Simulation summary

*CH3 decomposition to *CH2 + *H over Mo(110) already covered by 5.3 CH3/nm², A = 1.12 nm² by rev-vdW-DF2 (remark: this method missed its lab check on clean surfaces' barriers) -> activation barrier from the adsorbed reactant 0.51 eV, energy of the transition state less that on the clean surface, both relative to the gas 0.61 eV
aqueous-phase F⁻ attack that cleaves the Si–N bond of the SiN_x model cluster SiF3-N(SiH3)2, explicit solvation by 3 further H2O, 1 mol dm⁻³ etchant, by an associative mechanism by PBE0-D3(BJ)/SMD//B3LYP-D4 (remark: this method missed its lab check; ωB97M-V's Si-N barriers are far below those from measured etch rates) -> Gibbs energy barrier at 25 °C (largest rise from the reactants or any minimum reached first) 55.0 kJ/mol, log10 of the Eyring rate per bond in s⁻¹ (25 °C, 1 mol/L of etchant) 3.2